DFT results

[HISS] Al2SSe2 (Imm2), (100) surface, 11.4 Å film: calculated lowest direct band-gap energy E_dir = 3.820 eV
[HSE06 hybrid DFT] Sn2NiF6 (#147), (10-10) facet, 20.3 Å thick: surface energy per unit area = -0.1 J m-2
[MS1] Rh3Si (I4/mcm) (remark: doubtful: it includes the strain energy of another functional's geometry): ΔE_f = -0.5 eV atom⁻¹
[DFT (PBEsol)] Hf3Zr2V3N8 (#160) (remark: doubtful: the cell's symmetry or starting geometry may have kept it from a lower structure): mean density of states in a window of roughly ±0.4 eV centred on E_F = 0.543 states/eV per atom
[AM05] CuInSn2 (#123): mean density of states in a window of roughly ±0.2 eV centred on E_F = 0.418 states/eV per atom
[r2SCAN meta-GGA] Ta4InC3 (P63/mmc): cell length a = 3.150 Å, length of lattice vector c = 24.88 Å
[r2SCAN meta-GGA] RbK2PtO4 (#119), (100) facet, 9.5 Å thick: E_vac − E_F = 4.6 eV
[MACE-MPA-0 (machine-learned potential)] PdNiIn2Bi (P3m1): Hill shear modulus = 24.45 GPa, isotropic Young's modulus in the Voigt–Reuss–Hill (VRH) scheme = 66.16 GPa, single-crystal elastic constant C11 = 110.5 GPa, single-crystal elastic constant C12 = 63.92 GPa, single-crystal elastic constant C13 = 58.22 GPa, single-crystal elastic constant C33 = 96.08 GPa
[r²SCAN+SOC] BaCa3Pd (#194), (10-10) facet, 14.1 Å thick: E_vac − E_F = 2.5 eV
[DFT (PBEsol)] ordered CdS0.75Te0.25 (#160): calculated HOMO-LUMO energy gap ΔE_HL = 0.000 eV
[r²SCAN+D3(BJ)] ordered SnS1.75Te0.25 (#6), In-on-Sn substitution (InSn) (site 2 of 4), dopant: In, 12.5% (remark: doubtful: the average over energy may be far from the value at the Fermi level itself, and can even change the other way): mean density of states in a window of roughly ±0.4 eV centred on E_F = 0.389 states/eV per atom
[DFT (PBEsol)] RhCu5 (#123), (110) facet, 3.7 Å thick: mean density of states in a window of roughly ±0.2 eV centred on E_F = 0.969 states/eV per atom
[PBEsol+DMFT] TiMn3 (#156), neutral Mn monovacancy (VMn) (site 1 of 5), 36-atom simulation cell: largest long-lived d-shell local moment in the paramagnetic state = 2.829 Bohr magnetons, largest instantaneous d-shell magnetic moment = 3.197 Bohr magnetons
[DFT (PBEsol)] Ag2AsS3 (Imm2): lowest zone-center optical phonon frequency (negative if imaginary) = 38.65 cm^-1
[HSEsol] ordered WS1.5Se0.5 (#11), isolated sheet, 1 monolayer: calculated lowest direct band-gap energy E_dir = 2.290 eV
[SevenNet-0 (machine-learned potential)] ordered Ga0.75Al0.25P0.5Sb0.5 (#160): incompressibility = 47 GPa